Computed values

Calculations on crocoite (PbCrO4) with vdW-DF2 yield an effective isotropic shear modulus μ of 18.6 GPa, a polycrystalline Young's modulus E of 48.8 GPa, a polycrystalline Poisson's ratio ν of 0.311, an elastic modulus C11 of 92.0 GPa, an elastic modulus C12 of 19.0 GPa and an elastic modulus C13 of 26.1 GPa.
Calculations on NZP-type RbTi2(PO4)3 with rev-vdW-DF2 yield an effective isotropic shear modulus μ of 57.6 GPa, a polycrystalline Young's modulus E of 149 GPa, a polycrystalline Poisson's ratio ν of 0.289, an elastic modulus C11 of 163 GPa, an elastic modulus C12 of 66.0 GPa and an elastic modulus C13 of 102 GPa.